Simulation summary

DFT (PBE) gives CsHg<sub>4</sub>Bi<sub>3</sub> in P4/mmm a ΔH<sub>f</sub> of -0.10 eV atom⁻¹. DFT (PBE) predicts that UPtSb in Imm2 has a ΔH<sub>f</sub> of -0.50 eV atom⁻¹. DFT (r2SCAN) predicts that EuNBr in C2/m has a theoretical bandgap energy of 0.20 eV. r2SCAN+rVV10 predicts that Li<sub>11</sub>Sb<sub>2</sub>N<sub>7</sub> in P1 has a ρ of 3.38 g cm⁻³ and a crystal binding energy relative to isolated atoms of 3.33 eV atom⁻¹.